Crystal & Theory & Total energy per atom referenced to the wurtzite (B4) structure [meV/atom] \\
\hline
zinc-blende gallium mononitride & PBE & 5.13 \\